Crystal; Case; Functional; Remark; Result
Ru(0001) with one hcp-bound O atom per four top-layer Ru atoms (2×2 periodicity); "C atom (in C3H9AlN; bonded to 3 H and N; one of 3 alike) of reacted AlH3(NMe3) (split into C3H11AlN (on O and Ru) and H (on Ru)), surface concentration Γ = 0.99 nm⁻²"; RPBE ΔSCF on r²SCAN+rVV10 geometries; "its lab check passed, but had no case like this; other products may be lower; the hole is probably overscreened in this small cell"; C 1s core-electron binding energy (CEBE) from E_F on a scale anchored to one measured line 287.21 eV
clean (0001)-oriented α-Al2O3 surface; C atom (bonded to 3 H and C) of intact adsorbed acetic acid, surface concentration Γ = 0.73 nm⁻²; r²SCAN ΔSCF on r²SCAN+rVV10 geometries; at best metastable, as a reacted form is lower; C 1s binding energy (referenced to the vacuum level of the adsorbate-free surface, calibrated to one measured line) 291.21 eV
hydroxylated (-111) face of monoclinic-phase ZrO2 bearing 4.5 bridging OH groups per square nanometer; "C atom (in C5H6OZr; bonded to H, 2 C and Zr; one of 5 alike) of the adsorbed product of the step (O)2Zr(C5H5)(NMe2)* + H2O → (O)2Zr(C5H5)(OH)* + HNMe2 (earlier: ZrCp(NMe2)3 binds at O-H and loses NMe2 as HNMe2, then the grafted group loses NMe2 as HNMe2 to another O-H), surface concentration Γ = 0.75 nm⁻²"; HSE06 ΔSCF on r²SCAN+rVV10 geometries; "its lab check passed, but had no case like this; the product may have lower forms"; C 1s binding energy (referenced to the vacuum level of the adsorbate-free surface, calibrated to one measured line) 289.37 eV
Ir(111) slab with a p(2×2) array of O adatoms in threefold fcc positions (¼ monolayer); "C atom (in C5H5Ru; bonded to H, 2 C and Ru; one of 5 alike) of the adsorbed product of the step RuCp2 → Ru(C5H5)* + C5H5*, surface concentration Γ = 0.98 nm⁻²"; RPBE ΔSCF on r²SCAN+rVV10 geometries; "its lab check passed, but had no case like this; the product may have lower forms"; C 1s core-electron binding energy (CEBE) from E_F on a scale anchored to one measured line 284.41 eV
hydroxylated monoclinic HfO2(-111), with 2.3 terminal OH and 2.3 bridging OH per nm²; "C atom (bonded to 2 H and 2 C; one of 2 alike) of intact adsorbed trimethyl(pyrrolidino)silane, coverage 0.76 per nm²"; r²SCAN ΔSCF on r²SCAN+rVV10 geometries; its lab check passed, but had no case like this; C 1s binding energy (referenced to the vacuum level of the adsorbate-free surface, calibrated to one measured line) 290.01 eV
Si(100)-(2×1) with two Cl atoms per dimer, one at each end; "C atom (bonded to H, C and N; one of 2 alike) of intact adsorbed imidazole, surface concentration Γ = 0.85 nm⁻²"; r²SCAN ΔSCF on r²SCAN+rVV10 geometries; "a bond of the surface opens; less sure, as electrons probably drifted into a level that the hole pulls down"; C 1s binding energy (referenced to the vacuum level of the adsorbate-free surface, calibrated to one measured line) 291.79 eV
clean Co(0001); "C atom (in C3H9Si; bonded to 3 H and Si; one of 3 alike) of reacted SiHMe3 (split into C3H9Si (on Co) and H (on Co)), surface concentration Γ = 1.19 nm⁻²"; PBEsol ΔSCF on r²SCAN+rVV10 geometries; "its lab check passed, but had no case like this; other products may be lower"; C 1s core-electron binding energy (CEBE) from E_F on a scale anchored to one measured line 283.41 eV
β-Si3N4(0001) (6.0 NH2/nm², 6.0 NH/nm²); "C atom (in C8H11O2Si; bonded to H and 2 C; one of 5 alike) of the adsorbed product of the step N-H* + SiPh(OMe)3 → N-SiPh(OMe)2* + MeOH, surface concentration Γ = 0.67 nm⁻²"; PBEsol ΔSCF on r²SCAN+rVV10 geometries; "its lab check passed, but had no case like this; the product may have lower forms"; C 1s binding energy (referenced to the vacuum level of the adsorbate-free surface, calibrated to one measured line) 289.03 eV
SiO2(101) (α-cristobalite, single SiOH: 4.9 nm⁻²); "C atom (in C7H9Ru; bonded to H, 2 C and Ru; one of 4 alike) of the adsorbed product of the step O-H* + Ru(EtCp)(dmpd) → O-Ru(EtCp)* + Hdmpd (dmpd = 2,4-dimethylpentadienyl), surface concentration Γ = 0.61 nm⁻²"; HSE06 ΔSCF on r²SCAN+rVV10 geometries; "its lab check passed, but had no case like this; the product may have lower forms"; C 1s binding energy (referenced to the vacuum level of the adsorbate-free surface, calibrated to one measured line) 290.47 eV
gaseous tert-butanol (tBuOH); C atom (bonded to O and 3 C), gas phase, single molecule; RPBE ΔSCF on r²SCAN+rVV10 geometries; -; "C 1s BE (vs. E_vac, one-point calibration to experiment) 292.13 eV; ΔBE(C 1s) vs. gas-phase CH4 (reference C bonded to 4 H) 1.29 eV"
gaseous isopropoxodimethylgallium (GaMe2(OiPr)); C atom (bonded to H, O and 2 C), gas phase, single molecule; r²SCAN ΔSCF on r²SCAN+rVV10 geometries; its lab check passed, but lacked some of these elements; "C 1s BE (vs. E_vac, one-point calibration to experiment) 291.61 eV; ΔBE(C 1s) vs. gas-phase CH4 (reference C bonded to 4 H) 0.77 eV; initial-state part of BE(C 1s) − BE(1s of C bonded to 4 H in CH4 gas) 1.74 eV; C 1s BE shift due to final-state effects, referenced to C with 4 bonded H neighbors in CH4 vapor -0.97 eV"
clean W(110); "C atom (bonded to H and 2 C, and to 2 W of the surface; C-C 1.46 to 1.47 Å, C-surface W 2.43 to 2.45 Å; one of 2 alike) of intact adsorbed PhSH, surface concentration Γ = 0.88 nm⁻²"; r²SCAN ΔSCF on r²SCAN+rVV10 geometries; "its lab check passed, but had no case like this; at best metastable, as a reacted form is lower"; C 1s core-electron binding energy (CEBE) from E_F on a scale anchored to one measured line 284.72 eV
clean Mo(110); "C atom (bonded to 2 H and 2 C; one of 2 alike) of intact adsorbed tricarbonyl(1,3-cyclohexadiene)ruthenium, surface concentration Γ = 0.89 nm⁻²"; RPBE ΔSCF on r²SCAN+rVV10 geometries; "its lab check passed, but had no case like this; a charge-transfer final state, so the main line may lie higher"; C 1s core-electron binding energy (CEBE) from E_F on a scale anchored to one measured line 284.81 eV
OH-terminated amorphous InGaZnO4 (6.9 OH nm⁻²); "C atom (in C6H18HfN3; bonded to 3 H and N; C-N 1.47 Å) of the adsorbed product of the step O-H* + Hf(NMe2)4 → O-Hf(NMe2)3* + HNMe2, surface concentration Γ = 0.86 nm⁻²"; HSE06 ΔSCF on r²SCAN+rVV10 geometries; "its lab check passed, but had no case like this; one small patch, and a learned potential made the glass; the surface is metastable, as it has a lower form; the product may have lower forms"; C 1s binding energy (referenced to the vacuum level of the adsorbate-free surface, calibrated to one measured line) 290.87 eV
gaseous bis(acetylacetonato)platinum (Pt(acac)2); "C atom (bonded to 3 H and C; one of 4 alike), gas phase, single molecule"; RPBE ΔSCF on r²SCAN+rVV10 geometries; its lab check passed, but lacked some of these elements; "C 1s BE (vs. E_vac, one-point calibration to experiment) 290.51 eV; ΔBE(C 1s) vs. gas-phase CH4 (reference C bonded to 4 H) -0.33 eV"
distorted form of the adsorbate-free c-TaN(100) surface; C atom (bonded to H and 2 C, and to Ta of the surface) of intact adsorbed hexafluoroacetylacetone (enol), surface concentration Γ = 0.65 nm⁻²; RPBE ΔSCF on r²SCAN+rVV10 geometries; "its lab check passed, but had no case like this; the thin slab distorts; the surface is metastable, as it has a lower form; the slab is probably too thin, so it may be 0.4 eV off"; C 1s core-electron binding energy (CEBE) from E_F on a scale anchored to one measured line 284.86 eV
hydroxylated h-La2O3(0001) with 10.0 OH nm⁻²; "C atom (in C6H16HfN2; bonded to 3 H and N; one of 2 alike) of the adsorbed product of the step O-H* + O-Hf(NEtMe)3* → (O)2Hf(NEtMe)2* + HNEtMe (earlier: Hf(NEtMe)4 binds at O-H and loses NEtMe as HNEtMe), surface concentration Γ = 0.83 nm⁻²"; r²SCAN ΔSCF on r²SCAN+rVV10 geometries; "its lab check passed, but had no case like this; one of several forms of this termination; the surface is metastable, as it has a lower form; the product may have lower forms; a little less sure, as it converged slowly"; C 1s binding energy (referenced to the vacuum level of the adsorbate-free surface, calibrated to one measured line) 289.05 eV
gaseous hexafluorobutadiene (C4F6); "C atom (bonded to 2 F and C; one of 2 alike), gas phase, single molecule"; PBEsol ΔSCF on r²SCAN+rVV10 geometries; -; "C 1s BE (vs. E_vac, one-point calibration to experiment) 295.97 eV; ΔBE(C 1s) vs. gas-phase CH4 (reference C bonded to 4 H) 5.13 eV"
uncovered (111) face of CoSi2 with a terminal silicon–cobalt–silicon trilayer; "C atom (bonded to H and 2 C, and to Si and Co of the surface; one of 6 alike) of intact adsorbed benzene, surface concentration Γ = 0.91 nm⁻²"; RPBE ΔSCF on r²SCAN+rVV10 geometries; its lab check passed, but had no case like this; C 1s core-electron binding energy (CEBE) from E_F on a scale anchored to one measured line 284.83 eV
zinc-blende ZnS(110), with one H2S for each top Zn, a third of them split into SH and H; "C atom (in C3H9Si; bonded to 3 H and Si; one of 3 alike) of the adsorbed product of the step S-H* + SiMe3(NMe2) → S-SiMe3* + HNMe2, coverage 0.82 per nm²"; r²SCAN ΔSCF on r²SCAN+rVV10 geometries; "its lab check passed, but had no case like this; the surface is metastable, as it has a lower form; the product may have lower forms"; C 1s binding energy (referenced to the vacuum level of the adsorbate-free surface, calibrated to one measured line) 289.17 eV
gaseous triisopropoxoaluminium (Al(OiPr)3); "C atom (bonded to 3 H and C; one of 6 alike), gas phase, single molecule"; HSE06 ΔSCF on r²SCAN+rVV10 geometries; its lab check passed, but lacked some of these elements; "C 1s BE (vs. E_vac, one-point calibration to experiment) 290.29 eV; ΔBE(C 1s) vs. gas-phase CH4 (reference C bonded to 4 H) -0.55 eV"
hydroxylated (001) surface of anatase TiO2 with 4.7 terminal OH groups per nm²; C atom (bonded to 2 H, C and S) of intact adsorbed EtSH, surface concentration Γ = 0.78 nm⁻²; r²SCAN ΔSCF on r²SCAN+rVV10 geometries; "its lab check passed, but had no case like this; the real surface's full reconstruction is left out"; C 1s binding energy (referenced to the vacuum level of the adsorbate-free surface, calibrated to one measured line) 290.88 eV
4H-SiC(0001), with one OH on each top Si atom; "C atom (in C6H18HfN3; bonded to 3 H and N; one of 6 alike) of the adsorbed product of the step O-H* + Hf(NMe2)4 → O-Hf(NMe2)3* + HNMe2, coverage 1.02 per nm²"; PBEsol ΔSCF on r²SCAN+rVV10 geometries; "its lab check passed, but had no case like this; an idealized termination; the product may have lower forms"; "C 1s binding energy (referenced to the vacuum level of the adsorbate-free surface, calibrated to one measured line) 289.98 eV; C 1s binding energy shift relative to the substrate peak 2.11 eV"
gaseous (3-dimethylaminopropyl)dimethylindium (InMe2(dmp)); C atom (bonded to 2 H and 2 C), gas phase, single molecule; HSE06 ΔSCF on r²SCAN+rVV10 geometries; its lab check passed, but lacked some of these elements; "C 1s BE (vs. E_vac, one-point calibration to experiment) 290.38 eV; ΔBE(C 1s) vs. gas-phase CH4 (reference C bonded to 4 H) -0.46 eV"